According to LAK on r2SCAN geometries, an O atom (bonded to 1 In, 2 Ga and 1 Zn; to 1 In and 2 Ga without the defect; 3.12 Å from the defect) at interstitial H (charge +1; as a hydroxyl; nearest metals Zn at 2.6 Å, In at 2.7 Å, In at 2.8 Å, Ga at 3.2 Å and Ga at 3.2 Å) in amorphous InGaZnO4 of low density (5.53 g/cm³) (remark: such values missed their lab check; a learned potential made the glass; includes a lasting rearrangement of the glass) has a quadrupole coupling C_Q of ¹⁷O of 4.19 MHz.